[HSE06 hybrid DFT] zincblende GaP (No. 216), Cd–Zn defect pair (Cd_Ga–Zn_Ga), in its lowest form at each charge (remark: a charge isn't stable at this strain; not checked against measurements): change in formation energy at +2% biaxial strain in the (001) plane in the most favourable orientation (charge 0) = -243 meV